First-principles data

A neutral vacant Se site in NbNa$_3$Se$_4$ (I$\bar{4}$3m) (32-atom cell, from the pure elements) was studied in hybrid DFT (HSE06) (remark: doubtful: it includes the strain energy of another functional's geometry), where its formation energy E$_f$ equals 3.51 eV.

A neutral vacant Cu site in In$_4$Cu (C2/m) (30-atom cell, In-rich) was studied in DFT (PBEsol), where its formation energy E$_f$ equals 0.41 eV.

A neutral vacant Pd site (next to 4 Ni and 8 Pd) in AgNiPd$_6$ (P4/mmm) (32-atom cell, from the pure elements) was studied in DFT (PBEsol), where its formation energy E$_f$ equals 1.30 eV.

Within DFT-LDA, a neutral vacant In site (11-fold site) in In$_5$MnCa (P4/mmm) (28-atom cell, from the pure elements) (remark: doubtful: it includes the strain energy of another functional's geometry) is found to have a formation energy E$_f$ of 1.78 eV.

Within DFT (PBEsol), a neutral vacant Mg site in Zn$_5$Mg$_2$Te$_7$ (Imm2) (28-atom cell, from the pure elements) is found to have a formation energy E$_f$ of 3.27 eV.

Within DFT (PBEsol), a neutral vacant Ga site in SnGaBa$_2$P (P$\bar{1}$) (30-atom cell, from the pure elements) is found to have a formation energy E$_f$ of 1.04 eV.

A neutral native Ag interstitial in Ag$_4$SrGe$_2$ (P2/m) (28-atom cell, from the pure elements) was studied in SevenNet-l3i5 (machine-learned potential), where its formation energy E$_f$ equals 1.45 eV.

A neutral O vacancy in Lu5Si3O (Fmmm) (36-atom cell, from the pure elements) was studied in r2SCAN+D4, where its formation energy E$_f$ equals 6.55 eV.